formula; symmetry; system; method; result
V3Cr5; Im-3m; -; PET-OMat-S (machine-learned potential); formation energy from the elements -0.1 eV per atom
Sn4CSi3; Amm2; ε_biax = -0.5% in the (001) plane; PET-MAD-S 1.6 (machine-learned potential); "strain-induced change in total energy 0.369 meV atom⁻¹; ⟨σ_∥⟩ (tension positive) -0.490 GPa"